With TM, we obtain for VSe in P63/mmc (uniaxial [1-100] strain of +2.4%) (remark: not the ground state) an electronic density of states near the Fermi level (within about 0.2 eV) of 0.446 states/eV per atom, a Fermi velocity averaged over the Fermi surface of 3.004 10⁵ m/s, an electron spin polarization in an energy window around EF of 15.20 % and a maximum site-projected spin moment of 2.432 μ_B.
With v2-sregTM, we obtain for GaAg2ZnLa4 in R-3m an electronic density of states near the Fermi level (within about 0.2 eV) of 1.183 states/eV per atom.
With PBEsol, we obtain for Cr4RhPt in F-43m an electronic density of states near the Fermi level (within about 0.2 eV) of 0.977 states/eV per atom.
With MS-B86bl, we obtain for Cs2CrBr6 in Fm-3m (+2% uniaxial strain along [110]) an electronic density of states near the Fermi level (within about 0.2 eV) of 1.610 states/eV per atom, an electron spin polarization in an energy window around EF of 52.86 % and a maximum site-projected spin moment of 2.810 μ_B.
With PBEsol, we obtain for Sn4Ge3Si3 in Imm2 (biaxially strained by -4.5% in the (001) plane) an electronic density of states near the Fermi level (within about 0.2 eV) of 0.166 states/eV per atom, a strain energy of 35.35 meV atom⁻¹ and a mean in-plane stress σ∥ (positive = tensile) of -4.627 GPa.
With r2SCAN, we obtain for BAlSb2 in Cm an electronic density of states near the Fermi level (within about 0.2 eV) of 0.325 states/eV per atom and a Fermi velocity averaged over the Fermi surface of 8.053 10⁵ m/s.
Calculations on VPt4Si5 in P3m1 (+2.4% biaxial strain in the (0001) plane) with r2SCAN+SOC yield an electronic density of states near the Fermi level (within about 0.2 eV) of 0.340 states/eV per atom, a strain energy of 17.71 meV atom⁻¹ and a mean in-plane stress σ∥ (positive = tensile) of 7.195 GPa.
With SCAN, we obtain for W3TaC2N2 in Cm (uniaxial [001] strain of -0.8%) an electronic density of states near the Fermi level (within about 0.2 eV) of 0.200 states/eV per atom.
Calculations on Ti5ZrC4 in P3m1 with rev-vdW-DF2 yield an electronic density of states near the Fermi level (within about 0.2 eV) of 0.326 states/eV per atom.
With r2SCAN+SOC, we obtain for Ta4Sb2AsP in P-3m1 an electronic density of states near the Fermi level (within about 0.2 eV) of 0.472 states/eV per atom.
Calculations on Dy2RePt3Si4 in P-4m2 with r2SCAN yield an electronic density of states near the Fermi level (within about 0.2 eV) of 0.803 states/eV per atom, an electron spin polarization in an energy window around EF of -56.61 % and a maximum site-projected spin moment of 4.677 μ_B.
Calculations on NbTa3 in Cmcm (applied [001]–[100] shear of +2.25%) with WC yield an electronic density of states near the Fermi level (within about 0.2 eV) of 1.349 states/eV per atom.
With LDA, we obtain for SrCuMnGe2 in I-4m2 (+3% uniaxial strain along [001], other dimensions held) an electronic density of states near the Fermi level (within about 0.2 eV) of 0.599 states/eV per atom, an electron spin polarization in an energy window around EF of -4.62 %, a maximum site-projected spin moment of 2.737 μ_B, a magnetocrystalline anisotropy K per atom (K > 0 for an easy axis) of -0.021 meV atom⁻¹, a Ku of -0.187 MJ/m³ and a mL (most magnetic element) of 0.019 μ_B.
Calculations on Pd2Ti in I4/mmm (uniaxial [100] strain of +1.5%) with HSE06 yield an electronic density of states near the Fermi level (within about 0.2 eV) of 0.403 states/eV per atom and a Fermi velocity averaged over the Fermi surface of 4.946 10⁵ m/s.
With r2SCAN+rVV10, we obtain for CdP2 in R3m an electronic density of states near the Fermi level (within about 0.2 eV) of 0.104 states/eV per atom.
Calculations on PtNi4Zn in Cmmm (spins alternating (001) planes) with r2SCAN-L yield an electronic density of states near the Fermi level (within about 0.2 eV) of 1.599 states/eV per atom and a maximum site-projected spin moment of 0.000 μ_B.
Calculations on Cu7Ag in P-6m2 (under 12 GPa pressure) with r2SCAN yield an electronic density of states near the Fermi level (within about 0.2 eV) of 0.292 states/eV per atom.
Calculations on RhVTe in F-43m with r2SCAN yield an electronic density of states near the Fermi level (within about 0.2 eV) of 0.559 states/eV per atom, a Fermi velocity averaged over the Fermi surface of 1.486 10⁵ m/s, an electron spin polarization in an energy window around EF of 98.89 %, a VRH shear modulus G of 30.27 GPa, an aggregate Young's modulus Y (VRH) of 84.00 GPa and an elastic stiffness constant C11 of 164.8 GPa.
Calculations on CuPdLa2O6 in R-3 (biaxially strained by +3% in the (0001) plane) with mBEEF yield an electronic density of states near the Fermi level (within about 0.2 eV) of 0.487 states/eV per atom, a strain energy of 17.71 meV atom⁻¹ and a mean in-plane stress σ∥ (positive = tensile) of 8.011 GPa.
With PBEsol, we obtain for Sn5MnV2Si in C2 (biaxially strained by +1.2% in the (001) plane) (remark: doubtful) an electronic density of states near the Fermi level (within about 0.2 eV) of 0.582 states/eV per atom, an electron spin polarization in an energy window around EF of -31.94 %, a maximum site-projected spin moment of 2.603 μ_B, a strain energy of 2.207 meV atom⁻¹ and a mean in-plane stress σ∥ (positive = tensile) of 1.554 GPa.
With LDA, we obtain for AlFe3 in Fm-3m (biaxially strained by -2% in the (111) plane) an electronic density of states near the Fermi level (within about 0.2 eV) of 1.195 states/eV per atom, a Fermi velocity averaged over the Fermi surface of 1.546 10⁵ m/s, an electron spin polarization in an energy window around EF of 53.16 % and a maximum site-projected spin moment of 2.093 μ_B. In experiments on unstrained AlFe3 (D03, Fm-3m), the ordered moment is 1.46 μB (for Fe, Fe1 site).
With LDA, we obtain for Fe2CrTiTa4 in P4/mmm an electronic density of states near the Fermi level (within about 0.2 eV) of 0.629 states/eV per atom, an electron spin polarization in an energy window around EF of 6.41 %, a maximum site-projected spin moment of 0.302 μ_B and a mL (most magnetic element) of 0.014 μ_B.
Calculations on RuMo2Ti2 in I4/mmm (uniaxial [100] strain of +2.4%) with LDA yield an electronic density of states near the Fermi level (within about 0.2 eV) of 0.513 states/eV per atom.
Calculations on CuTlF3 in Pm-3m with TM yield an electronic density of states near the Fermi level (within about 0.2 eV) of 0.208 states/eV per atom, an electron spin polarization in an energy window around EF of -98.35 % and a maximum site-projected spin moment of 0.752 μ_B.